First-principles data

crystal & symmetry & functional & volume per atom [Å3/atom] \\
\hline
zinc-blende gallium antimonide & F-43m, cubic & MACE-MPA-0+D3(BJ) (machine-learned potential) & 29 \\